Simulation summary

monoclinic zirconium(IV) oxide (space group P2_1/c, No. 14), (C(O)–C(O)) defect complex, charge -1, spin 1/2, on the O site with 4 Zr at a mean 2.21 Å and the O site with 3 Zr at a mean 2.09 Å, about C1 symmetry, nucleus: Zr with 6 O at 2.11 to 2.21 Å and 1 C at 2.41 Å, 2.95 Å from the atom with the most spin | HSE06 hybrid DFT (remark: not checked against measurements; this charge is never the stable one) | quadrupole coupling eQVzz/h of ⁹¹Zr -20.2 MHz | field-gradient asymmetry η 0.30